Computed values

DFT (LDA) predicts that a sheet of PtSe2Br2 (No. 12) (2 layers) has an IP of 6.07 eV. PBEsol+D3(BJ) gives BaZnGe (P63/mmc) (remark: doubtful: it includes the strain energy of another functional's geometry) a formation energy from the elements of -0.51 eV per atom. DFT-r2SCAN predicts that Zn3NiRh2 (No. 164) has an a of 4.165 Å, a c lattice constant of 10.20 Å, a mass per unit volume of 9.982 g/cm³, an avg. NN distance rNN of 2.523 Å and a shortest nearest-neighbor distance of 2.514 Å. DFT (LDA) predicts that a neutral Ge-on-Ir antisite in IrGeSe (P-1) (36-atom cell) has a calculated largest gap near EF of 0.261 eV and a calculated gap between the highest occupied and lowest unoccupied levels of 0.000 eV. rev-vdW-DF2 predicts that a sheet of orthorhombic PdS2 (Pbca) (1 layer) has an IP of 5.77 eV. vdW-DF-cx gives AlYO3 (No. 74) a reciprocal of the direction-averaged inverse hole effective mass of 0.985 mₑ. DFT-HSE06 predicts that the (001) surface of ZrPdIn2 (Cmcm) (6.9 Å film) has a density of electronic states g(E) within roughly 0.2 eV on either side of the Fermi level of 0.614 states/eV per atom. DFT-r2SCAN predicts that the (110) surface of AuY2P2O (No. 12) (7.7 Å film) has an IP of 3.52 eV. EAM (force field) predicts that the (11-20) surface of Al3AgNi2 (No. 156) (8.3 Å film) has a surface energy of 1.22 J/m2. DFT-r2SCAN gives a neutral scandium self-interstitial in Sc2Se3 (No. 148) (40-atom cell, Sc-rich) a ΔEf of -1.70 eV. DFT-r2SCAN predicts that BiCu4Au8 (No. 12) has an a of 10.50 Å, a cell length b of 9.127 Å and a c lattice constant of 5.254 Å. TM predicts that a sheet of Ge2Si10H3 (with Br for the outermost H) has an IP of 5.22 eV. DFT-r2SCAN gives iridium replacing copper in hexagonal delafossite CuScO2 (1 in 8) (remark: doubtful: differences from other cells or methods may come from unequal k-meshes, smearings or other settings) a largest on-site spin moment of 1.153 μ_B. DFT-PBEsol predicts that a neutral manganese vacancy in Ir3Mn (No. 139) (32-atom cell, Mn-rich) has a ΔEf of 2.49 eV. DFT (LDA) gives Cd2Cu4Si2Te7Se (No. 1) (remark: doubtful: it includes the strain energy of another functional's geometry) a ΔH_mix relative to Cu2CdSiTe4 (Aem2) and Cu2CdSiSe4 (Aem2) of 7.543 meV atom⁻¹. DFT-r2SCAN gives Al4Co5Ti (No. 123) (remark: doubtful) a formation energy from the elements of -0.52 eV per atom.